Simulation summary

Formula; Space group; Theory; Result
triclinic Au5Cu2Pd2; No. 2; r2SCAN; "mean net atomic charge of Pd from Bader analysis 0.01 e; mean net atomic charge of Cu from Bader analysis 0.36 e; mean net atomic charge of Au from Bader analysis -0.15 e"
orthorhombic Sn2YSe4; No. 63; r2SCAN+rVV10; "mean net atomic charge of Y from Bader analysis 1.94 e; mean net atomic charge of Sn from Bader analysis 1.06 e; mean net atomic charge of Se from Bader analysis -1.02 e"
triclinic Ni9O10; No. 2; r2SCAN+U; "mean net atomic charge of Ni from Bader analysis 1.33 e; mean net atomic charge of O from Bader analysis -1.20 e"
tetragonal AlPt2Pd6; No. 136; r2SCAN; "mean net atomic charge of Pd from Bader analysis -0.12 e; mean net atomic charge of Pt from Bader analysis -0.65 e; mean net atomic charge of Al from Bader analysis 2.05 e"